Formula; Case; Method; Remark; Si-Si bond length of the newly formed bond in the product [angstrom]; H-Si bond length of the newly formed bond in the product [angstrom]
clean Si(001)-(2×1) surface with rebonded SB step edges; reaction SiH2Cl2(g) → SiHCl2* + H* (dissociative adsorption) at the two atoms of the upper terrace's last dimer (bare Si and bare Si), periodic surface cell, 4.73 nm²; r2SCAN+rVV10; the steps were kept buckled, though a level form with spins is lower in some methods; 2.33; 1.49